Simulation summary

O5TaW in C2/c
functional: r2SCAN+U
shear modulus: 106 GPa
Young's modulus: 275 GPa

C7Mo4Ti3 in R-3m
functional: r²SCAN
shear modulus: 226 GPa
Young's modulus: 549 GPa

ScTaCo2BiSb in I-4
functional: r²SCAN
shear modulus: 79 GPa
Young's modulus: 200 GPa

Zr2CoNiGeSb in P21/m
functional: r²SCAN
shear modulus: 69 GPa
Young's modulus: 179 GPa